Computed values

According to hybrid DFT (HSE06), Mg₂OS (space group Cm) has a calculated smallest direct gap of 3.389 eV.
According to DFT (r2SCAN), SnHg₃Se₂Te₂ (space group Fmm2) has a lowest optical phonon at the zone centre (negative if imaginary) of 26.65 cm⁻¹.
According to PBEsol+DMFT, Ni3CuSn2 (space group P6/mmm) has a largest lasting moment of a d shell in the paramagnet of 0.077 μB, a largest instantaneous moment of a d shell of 0.962 μB and a mass enhancement of the quasiparticles of 1.327.
At the DFT (r2SCAN) level, In2AlN2Sb (space group P3m1) (remark: doubtful) shows a density of states within about 0.4 eV of the Fermi level of 0.149 states/eV per atom.